* Zn2As2O7 (zinc pyroarsenate) in P2_1/c: r2SCAN net magnetization 0.00 μ_B/atom
* yttrium gallium garnet (Y3Ga5O12): HSE06 net magnetization 0.00 μ_B/atom
* CoZn2 intermetallic in P-3m1: r2SCAN (remark: the magnetic order is undecided) net magnetization 0.53 μ_B/atom
* BaSr2La9Cu6N12 in Amm2: r2SCAN net magnetization 0.00 μ_B/atom
* InSe (indium monoselenide) in P-3m1: vdW-DF3-opt2 net magnetization 0.00 μ_B/atom
* CsNa2AlO3 (cesium sodium aluminum oxide) in C2/m: r2SCAN net magnetization 0.00 μ_B/atom
* Ba3PoS2 in P6_3/mmc: r2SCAN+rVV10 net magnetization 0.00 μ_B/atom
* YAgBi22Al8O48 in Pm: r2SCANh net magnetization 0.00 μ_B/atom